DFT results

crystal & symmetry & system & method & remark & result \\
\hline
W3MoO12 & I4mm & +2.4% uniaxial strain along [100] & GW (G0W0 from r2SCAN) & doubtful & absorption index k at 589 nm 0.340 \\
orthorhombic PbS & Cmcm & - & RS-DDH & doubtful & absorption index k at 589 nm 0.440 \\
tetragonal Ti₂TaVN₂ & P4mm & - & r2SCAN & doubtful: two programs disagree under PBEsol & absorption index k at 589 nm 3.122; absorption index k at 193 nm 2.300 \\
hexagonal Mo₄NiGaC₂ & P-6m2 & - & PBEsol & doubtful: two programs disagree under PBEsol & absorption index k at 589 nm 3.540 \\
monoclinic Cr₄Mo₃ & C2/m & - & r2SCAN & doubtful: two programs disagree under PBEsol & absorption index k at 589 nm 4.500; absorption index k at 193 nm 2.936 \\
tetragonal ordered Cd₀.₇₅Hg₀.₂₅S₀.₇₅Se₀.₂₅ & P4/mmm & - & PBEsol & doubtful: two programs disagree under PBEsol & absorption index k at 589 nm 0.401 \\
monoclinic ordered AgCNTe₀.₇₅S₀.₂₅ & Pm & - & Hartree-Fock & doubtful & absorption index k at 589 nm 0.000 \\
orthorhombic TiSe₂ & Pbcn & fixed PbSe₂ cell & HSE06 & doubtful & absorption index k at 589 nm 1.799 \\
orthorhombic ordered ZnSe₀.₁₂₅Te₀.₈₇₅ & Pmm2 & - & r2SCAN & doubtful & absorption index k at 589 nm 0.131; absorption index k at 193 nm 2.224 \\
Nb3MoC2N2 & P3m1 & - & PBEsol & doubtful: two programs disagree under PBEsol & absorption index k at 589 nm 2.387 \\
tetragonal Pb₃CdSe₄ & I4/mmm & - & PBEsol & doubtful: two programs disagree under PBEsol & absorption index k at 589 nm 3.107 \\
trigonal Pt₂Ni & P-3m1 & - & PBEsol & doubtful: two programs disagree under PBEsol & absorption index k at 589 nm 4.649 \\
antiperovskite Sc3InN & Pm-3m & +1.5% uniaxial strain along [001] & r2SCAN & doubtful: two programs disagree under PBEsol & absorption index k at 589 nm 2.310 \\
monoclinic As₄Se₂S₃ & C2/c & under uniaxial strain of -3.6% in the [100] direction, other dimensions fixed & r2SCAN+rVV10 & doubtful & absorption index k at 589 nm 0.959 \\
tetragonal Ba₃In₂O₆ & I4/mmm & (001) in-plane biaxial strain of -2.4% & vdW-DF2 & - & absorption index k at 589 nm 0.149; n(193 nm) 1.833; absorption index k at 193 nm 1.075 \\
tetragonal ordered Tl₂Cd₀.₅Hg₀.₅SiSe₄ & P-42m & - & SOGGA11-X & doubtful & absorption index k at 589 nm 0.000 \\